Simulation summary

According to HSE06, BiInSe₆Zn₃ (R3) (remark: doubtful) has a hole effective mass (harmonic mean over directions) of 0.702 m₀. At the HSE06+D3 level, C₂₂H₁₂S₄ (P1̄) (at 4 GPa) shows a calculated smallest direct gap of 2.140 eV. At the r2SCAN level, C₆H₄BBrO₂ (C2/c) (-0.75% biaxial strain in the (001) plane) (remark: doubtful) shows a hole effective mass (harmonic mean over directions) of 2.982 m₀. At the MACE-MPA-0 (machine-learned potential) level, GaMnPd₂ (Fm3̄m) shows a volume per atom of 15.0 A^3/atom. According to MACE-MPA-0 (machine-learned potential), AgIrNi₄ (P3m1) has a stiffness matrix element C44 of 53.46 GPa, a Poisson's ratio (Voigt–Reuss–Hill average) of 0.333, a polycrystalline longitudinal sound velocity of 5.051 km/s, a polycrystalline shear wave velocity of 2.530 km/s and a Debye temperature ΘD from the average sound velocity of 360.8 K. According to r2SCAN, AsLa₅P₄ (Immm) has a volume per atom of 28.3 A^3/atom. According to DSH, C₅H₁₀CdN₄O₄S₂ (P2₁2₁2₁) has a calculated electronic band gap of 6.96 eV. At the PBEsol level, InO₆V₂ (C2/m) (+2.25% biaxial strain in the (001) plane) shows a mean density of states in a window of roughly ±0.2 eV centred on EF of 0.384 states/eV per atom, a spin polarization near the Fermi level of 90.81 %, a largest on-site spin moment of 0.506 Bohr magnetons, a strain energy of 9.969 meV/atom and a ⟨σ∥⟩ (tension positive) of 6.348 GPa. According to HSE06, CaNaP (F4̄3m) has a volume per atom of 25.8 A^3/atom. At the r2SCAN level, Ba₂CoO₆Os (P4/mmm) (P4/mmm order with 67% unlike pairs) (remark: doubtful) shows a volume per atom of 13.1 A^3/atom. According to r2SCAN+rVV10, Br₂Cl₂In₂Pb (C2/m) (+2.4% biaxial strain in the (001) plane) has a unit-cell parameter a of 15.73 Å, a lattice constant b of 4.386 Å, a unit-cell parameter c of 7.290 Å, a calculated density of 4.842 g/cm3, a ⟨dNN⟩ of 2.981 Å and a shortest Pb nearest-neighbour distance of 2.895 Å. According to HSE06, LuNaO₂ (I4₁/amd) has a calculated smallest direct gap of 5.741 eV. According to PBEsol, AlCoNi₂ (P4/mmm) has a calculated density of 7.728 g/cm3, a ⟨dNN⟩ of 2.485 Å, a unit-cell parameter a of 3.514 Å, a unit-cell parameter c of 3.537 Å and a mean Al-site bond distance (CN = 12) of 2.490 Å. At the r2SCAN level, Hg₃Mg₂S₆Zn (P3m1) (at 1 GPa) shows a hole effective mass (harmonic mean over directions) of 0.395 m₀. According to PBEsol, AgCuRu₆ (C2/m) (remark: without LO-TO splitting) has a highest optical phonon frequency at Γ of 233 cm^-1. According to B1WC, Ge₂SSeTe₂ (P2) has a calculated smallest direct gap of 1.127 eV and a median photon energy hν for optical transitions of 4.467 eV. At the optB88-vdW level, C₁₄H₂₀MnN₂O₁₀ (P1̄) shows a total magnetic moment per atom of 0.11 μB/atom. At the vdW-DF2 level, CuPt₅ (Amm2) shows a mean density of states in a window of roughly ±0.2 eV centred on EF of 1.529 states/eV per atom. At the BLYP level, CoRu₇W₂ (P3m1) shows a total magnetic moment per atom of 0.04 μB/atom. According to r2SCAN, AlCo₃RuTi₃ (C222₁) has a unit-cell parameter a of 5.950 Å, a lattice constant b of 11.95 Å, a unit-cell parameter c of 5.947 Å, a calculated density of 7.045 g/cm3 and a ⟨dNN⟩ of 2.539 Å. At the r2SCAN level, GeSc₂Se (P3m1) (on the lattice of Sc2GeTe) shows a mean density of states in a window of roughly ±0.2 eV centred on EF of 0.514 states/eV per atom. At the Stillinger-Weber (force field) level, Hg3SSe2 (P3m1) (-1% uniaxial strain along [0001]) shows a volume per atom of 27.0 A^3/atom. According to AM05, Al₃GaNb₂ (R3̄m) has a volume per atom of 15.4 A^3/atom. According to r2SCAN, Ge₂HfO₈Ti (Imm2) (-0.75% biaxial strain in the (001) plane) has a strain energy of 1.712 meV/atom and a ⟨σ∥⟩ (tension positive) of -2.994 GPa. According to PET-MAD-S 1.6 (machine-learned potential), CdHg₂MgS₄ (P4mm) has a compression modulus of 71 GPa. At the MACE-MPA-0 (machine-learned potential) level, CoGePtSi (P4mm) (on the lattice of PtTiGeSi) shows a stiffness matrix element C44 of 41.68 GPa, a Poisson's ratio (Voigt–Reuss–Hill average) of 0.369, a polycrystalline longitudinal sound velocity of 3.534 km/s, a polycrystalline shear wave velocity of 1.609 km/s and a Debye temperature ΘD from the average sound velocity of 217.4 K. According to PET-OMAD-S (machine-learned potential), In₃Pd₂ (P3̄m1) (-1% biaxial strain in the (10-10) plane) has a volume per atom of 19.4 A^3/atom. At the PBEsol level, GeSSnTe (Pm) (-1.5% uniaxial strain along [010]) (remark: doubtful: the gap is so narrow that the bands may be inverted) shows a hole effective mass (harmonic mean over directions) of 0.292 m₀. According to PET-MAD-S 1.6 (machine-learned potential), Au6InSb (Pmm2) (+1.5% uniaxial strain along [100]) (remark: doubtful: it relaxed to a cell whose proportions differ from the given one's by over 8%) has a volume per atom of 19.2 A^3/atom. At the PET-MAD-S 1.6+D3(BJ) (machine-learned potential) level, BrHILu (P3̄m1) shows a compression modulus of 32 GPa. At the mBEEF level, BeCN2 (I-42d) (+0.75% biaxial strain in the (001) plane) shows an electron effective mass m* of 0.92 m₀. According to r2SCAN, Bi₂Ca₂O₇ (C2/m) has an electron effective mass m* of 0.43 m₀.